First-principles data

Compound, Symmetry, Case, Functional, Cell length a [Å], Cell length b [Å], c [Å], Crystal density [g/cm³], Mean nearest-neighbour distance [Å], min. W–1NN distance [Å]
orthorhombic MoWN₂, Pmm2, uniaxially strained by -2.4% along [001], DFT-PBEsol, 2.859, 2.873, 4.820, 12.91, 2.156, 2.136